Calculated properties

* intermetallic AuCuInSn₃ (P3m1), Sn-site As (site 4 of 6), 1 in 18: r²SCAN density of states within about 0.4 eV of the Fermi energy 0.377 states/eV per atom
* magnesium silicide (Mg₂Si) (P4/nmm), (100) surface, 10.3 Å film: WC theoretical E_gap 0.00 eV; vs observed: bulk Mg2Si (cubic, Fm-3m): band gap = 0.77 eV
* lanthanum lead carbide (La₅Pb₃C) (P6₃/mcm), C-site N, 1 in 4: HSE06 energy of substitution -2.58 eV
* PtInF6 (P-1), neutral In vacancy, 32-atom cell, from the pure elements: GGA-PBEsol defect formation energy 3.62 eV